First-principles data

According to PBEsol, intermetallic LaSc5Al4 (P4/mmm) (remark: without LO-TO splitting) has a highest optical phonon frequency at Γ of 290 1/cm.
At the LDA level, CuGe2Bi3 (Imm2) shows a volume per atom of 30.3 Å3/atom.
According to WC, BaAg2SiS2Te2 (C2) has a computed lowest direct bandgap of 0.831 eV.
At the PBEsol level, SnGe3Si2N8 (R3m) shows a minimum optical phonon frequency ω_min at the Γ point (imaginary modes negative) of 141.9 1/cm, a mean high-frequency relative permittivity of 6.661, a direction-averaged lattice contribution to the thermal conductivity at 300 K of 21.75 W m⁻¹ K⁻¹, a lattice thermal conductivity perpendicular to the c axis at 300 K of 21.57 W m⁻¹ K⁻¹, a κL,c(300 K) of 22.11 W m⁻¹ K⁻¹ and a κl,avg (300 K, no isotope scattering) of 22.63 W m⁻¹ K⁻¹.
At the r2SCAN level, francium strontium fluoride (FrSr2F5) (I4/mmm) shows a minimum optical phonon frequency ω_min at the Γ point (imaginary modes negative) of -46.38 1/cm, a mean high-frequency relative permittivity of 2.233, a zero-frequency electronic refractive index (directional average) of 1.494 and a birefringence Δn (ne − no) of -0.027.
According to WC, titanium selenide (Ti2Se) (P63/mmc) (lattice parameters set to Hf2Se values) has a computed bandgap of 0.00 eV.
According to SevenNet-l3i5 (machine-learned potential), In5AlP4Sb2 (P3m1) (+0.75% [1-100] uniaxial strain) has a minimum optical phonon frequency ω_min at the Γ point (imaginary modes negative) of 21.41 1/cm.
According to MS-PBEl, intermetallic Sc2ZrPdPt2 (C2/c) has an average DOS within approximately ±0.4 eV of the Fermi level of 0.496 states/eV per atom.
According to SG4, Cd2Hg2SeS2Te (Pm) (+2% uniaxial strain along [010]) has a volume per atom of 28.3 Å3/atom.
At the r2SCAN level, strontium platinum oxide (SrPtO3) (Cmcm) shows a cell length a of 3.205 Å, a lattice parameter b of 10.28 Å, a c lattice constant of 7.559 Å, a density ρ of 8.818 g cm⁻³ and an average nearest-neighbor distance ⟨dNN⟩ of 2.124 Å.
According to r2SCAN+D4, copper(I) tetracyanoborate (P-43m) (-3% [001] uniaxial strain) has a static dielectric constant of 3.3.
At the LDA level, intermetallic Co5Ga (Cmmm) (remark: doubtful: it includes the strain energy of another functional's geometry) shows a formation energy per atom of -0.08 eV/atom.